Formula & System & Method & Remark & Result \\
\hline
a-SiO2 (4.1 OH/nm²) & band of the Si-O stretch of OH bonded to Si (mixed with the bend of OH bonded to Si; motion of the slab's own bonds; one mode per cell) at the reacting site before the step O-H* + O-Hf(NEtMe)3* → (O)2Hf(NEtMe)2* + HNEtMe (earlier: Hf(NEtMe)4 binds at O-H and loses NEtMe as HNEtMe), 1.5 nm² cell & rev-vdW-DF2 & one small patch, and a learned potential made the glass & mean length of the bonds involved in the stretch 1.612 Å \\
(001)-oriented silicon (2×1 surface, bare apart from the active site) & band of the Si-H stretch of SiH bonded to three Si (one mode per cell) at the reacting site before the step H* + H* → H2(g) (at neighbouring atoms of two dimers in one row (Si-H and Ge-H)), 2.4 nm² cell & PBEsol & - & mean length of the bonds involved in the stretch 1.506 Å \\
adsorbate-free Ge(001)-(2x1) & band of the antisymmetric Si-H stretch of SiH3 bonded to Si (one mode per cell) at the reacting site after the step Si2H6(g) → Si2H5* + H* (at neighbouring atoms of two dimers in one row (bare Ge and bare Ge)), 2.6 nm² cell & PBEsol & the product may have lower forms & mean length of the bonds involved in the stretch 1.500 Å \\
(0001) surface of β-Si3N4 bearing 6.0 NH2 and 6.0 NH per square nanometer & band of the symmetric N-C stretch of CH3 bonded to N (mixed with the rock of CH3 bonded to N; 3 modes per cell) at the reacting site after the step N-H* + Hf(NMe2)4 → N-Hf(NMe2)3* + HNMe2, 1.5 nm² cell & rev-vdW-DF2 & the product may have lower forms & mean length of the bonds involved in the stretch 1.454 Å \\
hydroxylated monoclinic HfO2(-111), with 2.3 terminal OH and 2.3 bridging OH per nm² & band of the O-H stretch of hydrogen-bonded OH bonded to two Hf (one mode per cell) at the reacting site before the step OH* + aniline → NHPh* + H2O, 1.3 nm² cell & r2SCAN+rVV10 & - & mean length of the bonds involved in the stretch 0.997 Å; axial component of the bond's Cartesian interatomic force constant 34.0 eV/Å²; H···O hydrogen-bond length 1.73 Å \\
hydroxylated α-Al2O3(0001), with 15.3 bridging OH per nm² & band of the O-H stretch of hydrogen-bonded OH bonded to two Al and Mo (the higher in wavenumber of 2 such; one mode per cell) at the reacting site after the step O-H* + MoOCl4 → O-MoOCl3* + HCl, 1.4 nm² cell & r2SCAN+rVV10 & the product may have lower forms & mean length of the bonds involved in the stretch 0.973 Å; axial component of the bond's Cartesian interatomic force constant 43.1 eV/Å²; H···O hydrogen-bond length 1.94 Å \\